Computed values

Crystal; Space group; Case; lab value; Method; Remark; Result
aluminum antimonide (AlSb); Cm; (010) slab, slab thickness = 8.0 Å; bulk AlSb (F-43m): band gap = 1.6 eV (300 K); HISS; -; calculated energy band gap 0.00 eV
α-TeVO₄(001) surface; -; slab thickness = 12.1 Å; -; GGA-PBEsol; -; electron affinity χ 4.46 eV
Mg₅STe₄; I-4m2; -; -; GGA-PBEsol; -; "elastic stiffness constant C13 34.61 GPa; elastic stiffness constant C33 42.66 GPa; elastic stiffness constant C44 17.03 GPa; ν_H 0.359; polycrystalline longitudinal sound velocity 3.936 km/s; speed of sound (shear waves, polycrystal) 1.843 km/s"
MoS₂Cl₃; P2₁/c; neutral antisite Mo on the Cl sublattice (site 3 of 3), 24 atoms/cell; -; r2SCAN+D3(BJ); doubtful; "total spin magnetic moment of the cell 0.333 Bohr magnetons; maximum local spin moment 0.962 Bohr magnetons"